Calculated properties

When Na2HgBr4 (space group Cmmm) is calculated with SCAN, the atomic volume is 29.0 Å³ per atom.
We ran r2SCAN on tetragonal ZrMo$_2$N$_3$ (space group P4/nmm) and found that its E$_f$ is -0.78 eV atom⁻¹.
We ran LDA on trigonal VMo$_3$S$_2$Se$_6$ (space group P3m1) and found that its net spin moment is 0.04 μB/atom.
When hexagonal NdCuSi (space group P6$_3$/mmc) is calculated with r2SCAN, the electronic density of states near the Fermi level (within about 0.2 eV) is 0.409 states/eV per atom, the spin polarization ratio near the Fermi energy is 67.76 % and the largest single-site spin moment (m$_{max}$) is 3.092 μB.
We ran HSE06 on A15 Nb$_3$Pt and found that its electronic density of states near the Fermi level (within about 0.2 eV) is 1.032 states/eV per atom.
We ran HSE06 on tetragonal BaMgAl (space group I4/mmm) (ε_[110] = +2%, uniaxial) (remark: without LO-TO splitting) and found that its top zone-centre optical mode is 282 cm-1.
We ran MS2 on tetragonal Sc$_3$RhGa$_2$ (space group P4/mmm) and found that its calculated bandgap is 0.00 eV.
We ran r2SCAN on Zr4Nb4AlGa3 (space group Amm2) (remark: doubtful: the cell and its end members may not have kept one structure) and found that its mixing energy relative to ZrNbGa and ZrNbAl in the I4/mmm structure is 0.779 meV atom⁻¹.
When K2AgSb (space group Cmcm) is calculated with r2SCAN (remark: without LO-TO splitting), the top zone-centre optical mode is 191 cm-1.
When rhombohedral Sc$_2$SiSe (space group R-3m) is calculated with r2SCAN (remark: without LO-TO splitting), the top zone-centre optical mode is 350 cm-1.
We ran SevenNet-l3i5 (machine-learned potential) on monoclinic MgHg$_3$S$_2$Te$_2$ (space group Pm) and found that its atomic volume is 30.9 Å³ per atom.
When orthorhombic AgAlO$_2$ ([001]–[010] shear strain: +3.6%) is calculated with PBEsol, the lowest optical phonon frequency at Γ (imaginary shown as negative) is 46.11 cm-1.
When tetragonal Ta$_3$Mo$_2$Co (space group P4/mmm) is calculated with EAM (force field), the atomic volume is 16.0 Å³ per atom.
We ran r²SCAN+rVV10 on rhombohedral NbSe$_2$ (space group R-3m) and found that its electronic density of states near the Fermi level (within about 0.4 eV) is 0.529 states/eV per atom.
We ran PBEsol on ScZr4Cd (space group Cmmm) (on the lattice of ScZr4In) (remark: without LO-TO splitting) and found that its top zone-centre optical mode is 194 cm-1.
When cubic Pt$_2$CuIn (space group Fm-3m) is calculated with PBEsol, the lowest optical phonon frequency at Γ (imaginary shown as negative) is 94.60 cm-1.